Calculated properties

r²SCAN gives AlRhSc2 (Fm-3m, cubic) (spin-orbit: if heavy) a logarithmic moment ω_log of the Eliashberg spectral function at the r2SCAN level, after any spin-orbit correction of 13.0 meV, a clean-limit λL (r2SCAN, SOC-corrected where applicable) of 55 nm, a clean-limit coherence length (r2SCAN, with any SOC correction) of 4697 nm and an electron–phonon coupling constant times mean square phonon energy of 121 meV².

r²SCAN gives TiNbAlC (P63mc) (spin-orbit: if heavy) a logarithmic moment ω_log of the Eliashberg spectral function at the r2SCAN level, after any spin-orbit correction of 30.7 meV and a λ⟨ω²⟩ (r2SCAN, with any SOC correction) of 344 meV².

r²SCAN predicts that Pd7Nb (C2/m, monoclinic) (spin-orbit: if heavy) has a logarithmic moment ω_log of the Eliashberg spectral function at the r2SCAN level, after any spin-orbit correction of 14.3 meV and a λ⟨ω²⟩ (r2SCAN, with any SOC correction) of 75 meV².

r²SCAN predicts that BeNi3Sc2 (R-3m, rhombohedral) (spin-orbit: if heavy) has a logarithmic moment ω_log of the Eliashberg spectral function at the r2SCAN level, after any spin-orbit correction of 20.4 meV and a λ⟨ω²⟩ (r2SCAN, with any SOC correction) of 228 meV².

r²SCAN gives Sc3KSe4 (R-3m, rhombohedral) (spin-orbit: if heavy) a logarithmic moment ω_log of the Eliashberg spectral function at the r2SCAN level, after any spin-orbit correction of 14.2 meV, a clean-limit λL (r2SCAN, SOC-corrected where applicable) of 96 nm, a clean-limit coherence length (r2SCAN, with any SOC correction) of 63 nm, a superconducting gap variation across the Fermi surface (r2SCAN, SOC-corrected where applicable) of 73 % and a λ⟨ω²⟩ (r2SCAN, with any SOC correction) of 195 meV².

r²SCAN gives LaNi2Al3 (P6/mmm) (spin-orbit: if heavy) a logarithmic moment ω_log of the Eliashberg spectral function at the r2SCAN level, after any spin-orbit correction of 15.0 meV, a clean-limit λL (r2SCAN, SOC-corrected where applicable) of 50 nm, a clean-limit coherence length (r2SCAN, with any SOC correction) of 225 nm, a superconducting gap variation across the Fermi surface (r2SCAN, SOC-corrected where applicable) of 81 %, a λ⟨ω²⟩ (r2SCAN, with any SOC correction) of 204 meV² and a Bc(0 K) of 23 mT.

r²SCAN gives Nb2TiC2 (R-3m, rhombohedral) (spin-orbit: if heavy) a logarithmic moment ω_log of the Eliashberg spectral function at the r2SCAN level, after any spin-orbit correction of 31.4 meV and a λ⟨ω²⟩ (r2SCAN, with any SOC correction) of 459 meV².